Simulation summary

ReHgF6 in R-3 by GGA-PBEsol (remark: doubtful) => cell length c 16.47 angstrom
Co3N in P6322, +1.6% biaxial strain in the (10-10) plane by GGA-PBEsol => cell length c 4.342 angstrom, ρ 8.441 g cm⁻³, average nearest-neighbor distance ⟨dNN⟩ 1.850 angstrom, shortest N–neighbor distance in the first coordination shell 1.850 angstrom, largest N–ligand distance in the first coordination shell 1.864 angstrom, εzz (z normal to the (10-10) plane) -1.440 %; vs experimental value: unstrained Co3N (hexagonal close-packed): density 7.92 g/cm³